First-principles data

| Formula | Space group | System | Method | Remark | Result | measured |
|---|---|---|---|---|---|---|
| MoSi2C3 | P3m1 | - | TPSS | - | average volume per atom 11.2 Å³/atom | - |
| Au3CuSn4 | P-3m1 | +1.6% strain applied along the [1-100] axis | PBEsol | - | density of electronic states g(E) within roughly 0.2 eV on either side of the Fermi level 0.346 states/eV per atom; strain energy 0.789 meV/atom; stress along the uniaxial loading direction (positive for tension) 0.730 GPa | - |
| W2Nb | I4/mmm | - | PBE | - | average volume per atom 16.6 Å³/atom | - |
| h-BN | P63/mmc | +3.38% shear strain between [11-20] and [1-100] | GFN1-xTB (tight binding) | doubtful | hole eff. mass (directional harmonic avg.) 1.256 m_0 | - |
| Mn2SeTe | P-6m2 | +0.5% biaxial strain in the (11-20) plane | PBE | - | strain component in the direction normal to (11-20) -0.453 % | - |
| CdZnGa4O8 | F-43m | (110) plane strained biaxially by -2.4% | PBEsol | - | average volume per atom 10.7 Å³/atom | - |
| CoNiSi4 | C2/m | -2.4% strain applied along the [100] axis | PBEsol | - | longest center-to-vertex distance in the Ni coordination polyhedron 2.337 Å; mean transverse normal strain 0.694 % | - |
| TaCoNiAl | P4mm | - | PBE | - | ΔE_f -0.42 eV/atom | - |
| TiC | Fm-3m | lattice fixed to that of HfC | PBEsol | - | density of electronic states g(E) within roughly 0.2 eV on either side of the Fermi level 0.176 states/eV per atom; Fermi-surface average of v_F 5.328 10⁵ m/s | - |
| LiPtGa2 | Fm-3m | - | PBEsol | - | mean nearest-neighbour distance 2.644 Å; cell parameter a 6.105 Å; ⟨d⟩ from the Ga site to its 8 NNs 2.644 Å | a = 6.055 Å (filled CaF2 type) |
| NiCu | C2/m | - | LDA | doubtful: it includes the strain energy of another functional's geometry | ΔE_f 0.06 eV/atom | - |
| TiSiC2 | P63mc | - | PBE | - | calculated direct band gap 1.246 eV | - |
| wurtzite MgO | P63mc | - | r²SCAN | - | density 2.851 g/cm³; mean nearest-neighbour distance 1.968 Å; cell parameter a 3.284 Å; lattice constant c 5.026 Å; d_min(Mg–any atom) 1.968 Å | MgO (periclase, Fm-3m): density = 3.6 g/cm³ (specific gravity) |
| 2H-BaCoO3 | P63/mmc | +2% biaxial strain in the (0001) plane, other dimensions held | PBEsol | - | total magnetic moment per atom 0.20 μB/atom | - |
| Ga2NP | P3m1 | - | LDA | - | density of electronic states g(E) within roughly 0.2 eV on either side of the Fermi level 0.220 states/eV per atom | - |
| WSeTe | P3m1 | external pressure of 2 GPa | PBE+rVV10L | - | average volume per atom 22.1 Å³/atom | - |
| TaNbSi2C4 | P3m1 | P3m1-ordered, unlike-pair fraction 20% | LDA | - | density of electronic states g(E) within roughly 0.4 eV on either side of the Fermi level 0.304 states/eV per atom | - |
| RbBaI3 | Pnma | on the lattice of RbPbI3 | PBEsol | - | mean nearest-neighbour distance 3.358 Å; ⟨d⟩ from the Ba site to its 6 NNs 3.361 Å | - |
| Sc2MgCdIn2O8 | Pm | - | LDA | - | calculated band gap 1.63 eV | - |
| ZrSiC2 | P3m1 | - | PET-OMat-S (machine-learned potential) | without LO-TO splitting | highest optical phonon frequency at Γ 836 cm^-1 | - |
| cubic perovskite BaTiO3 | - | +1.5% strain applied along the [001] axis | PBE | - | hole eff. mass (directional harmonic avg.) 1.144 m_0; strain energy 1.980 meV/atom; stress along the uniaxial loading direction (positive for tension) 3.140 GPa | - |
| L12 TiPt3 | Pm-3m | - | TPSS | doubtful | density of electronic states g(E) within roughly 0.2 eV on either side of the Fermi level 0.380 states/eV per atom | - |
| Sb2AlP2As | P3m1 | - | PET-MAD-S 1.6 (machine-learned potential) | without LO-TO splitting | highest optical phonon frequency at Γ 521 cm^-1 | - |
| YBa2Cu3O7 | Pmmm | +3% uniaxial strain along [100], other dimensions held | r²SCAN | - | stress along the uniaxial loading direction (positive for tension) 6.217 GPa | - |